A C atom (in C3H9Si; bonded to 3 H and Si; one of 3 alike) of reacted SiMe3Cl (split into C3H9Si (on O) and Cl (on Mo)) on p(2×1)-O/Mo(110) (0.5 ML, threefold hollow) (adsorbate coverage of 0.89 per nm²) was studied in PBEsol ΔSCF on r²SCAN+rVV10 geometries (remark: its lab check passed, but had no case like this; other products may be lower), where its core-level C 1s binding energy (from the Fermi level, calibrated to one measured line) equals 284.03 eV.
an extra Be atom in amorphous InGaZnO4 (Fermi level at mid-gap) was studied in DD-PBE0 on r²SCAN geometries (remark: not checked against measurements; a learned potential made the glass), where its most stable charge state equals 2 e.
tetragonal SrAu3Ge (P4/nmm) (relaxed using the r2SCAN functional) was studied in r²SCAN+SOC + Boltzmann transport with a constant mean free path (remark: the same calculation in r2SCAN missed its lab check), where its apparent carrier density from the size of the mean Hall coefficient at 295 K equals 3.96 ×10²² cm⁻³ and its Hall mobility at 295 K per nm of mean free path equals 1.00 cm²/(V s).
An O atom (neighbours Ga at 1.82 Å (which has 4 O), Ga at 1.87 Å (3 O), Zn at 2.04 Å (5 O); 3.13 Å from the defect) at an O vacancy (charge 0; the missing O was bonded to 1 Ga and 2 Zn; nearest metals Ga at 1.6 Å, Zn at 1.7 Å, Zn at 1.8 Å, In at 3.0 Å and Ga at 3.4 Å) in a-InGaZnO (In:Ga:Zn = 5:1:3) (broadening of 1 eV, energy axis shifted so the ZnO peak matches experiment) was studied in r²SCAN with a full core hole (remark: such values missed their lab check; a learned potential made the glass), where its onset of the O K-edge absorption (where the cross-section reaches 0.25 Mb) equals 531.47 eV, its centroid of the O K-edge absorption (over 528 to 548 eV) equals 538.86 eV, its peak energy of the O K-edge absorption (1st of 2 peaks) equals 536.5 eV and its peak energy of the O K-edge absorption (2nd of 2 peaks) equals 541.1 eV.
Within CCSD(T)//ωB97X-D3(BJ), gaseous Ir(OAc) (name: (acetato)iridium) (remark: not checked against measurements; a ground state's spin is unsure; not a one-electron transition, so may not be a spectrum's first strong band) is found to have a vertical ionization energy of 8.08 eV.
the reaction OH* → H* + O* on Ni/Si-terminated NiSi(010) (axes b < a < c) was studied in r²SCAN+rVV10//rev-vdW-DF2 (remark: the same calculation in rev-vdW-DF2 missed its lab check), where its activation barrier from the adsorbed reactant equals 1.18 eV.
Within transition-state theory on rev-vdW-DF2//r²SCAN+rVV10, bis(ethylcyclopentadienyl)ruthenium adsorbed on a full inhibitor layer of pivalic acid (bound by tBuCOOH + OH* → C5H9O2* + H2O; 0.7 per nm²) on methylated amorphous SiO2 as a model for SiOCH, with 2.8 Si–CH3 nm⁻² and 1.4 OH nm⁻² (1.45 nm² supercell, gas pressure 10 Pa) (remark: not checked against measurements; one patch of a glass that a learned potential made; the slab may have a lower form; with estimated vibrations) is found to have a log10 of the equilibrium fractional coverage by the intact molecule, ignoring reactions (250 °C) of -8.6.
The reaction Ru(dmbd)(CO)3 → Ru(dmbd)(CO)3* (between the inhibitors; Ru(dmbd)(CO)3 = tricarbonyl(2,3-dimethylbutadiene)ruthenium) at a full inhibitor layer of pyridine (bound by pyridine → pyridine*; 2.5 per nm²) on bare Ru(0001) slab (1.57 nm² supercell, gas pressure 10 Pa) was studied in transition-state theory on rev-vdW-DF2//r²SCAN+rVV10 (remark: not checked against measurements; from a constrained structure, not a true saddle; other bonds change too; the inhibitors move aside, over an unknown barrier; the top may be a constrained point on the way into the layer; with estimated vibrations), where its log10 of the net rate per site in s⁻¹, ignoring competing reactions (150 °C) equals -18.2, its log10 of the net rate per site in s⁻¹, ignoring competing reactions (250 °C) equals -15.2 and its log10 of the net rate per site in s⁻¹, ignoring competing reactions (350 °C) equals -13.1.